DFT results

r²SCAN gives MgGaAlSe4 [I-4] (at 4 GPa) (remark: doubtful) a CBM effective mass of 0.90 m0. GGA-PBE predicts that anatase-type SnO2 has a CBM effective mass of 0.20 m0. When SnO2 (P42/mnm) is measured, the electron mass is 0.3 m_e (density-of-states). PBE+D3(BJ) predicts that W4S7Se [P3m1] has a CBM effective mass of 0.55 m0. GGA-PBEsol gives Sc4Al3N7 [No. 166] (ε_biax = -4.5% in the (0001) plane, all other strains zero) (remark: doubtful: the gap is so narrow that the bands may be inverted) a CBM effective mass of 0.29 m0.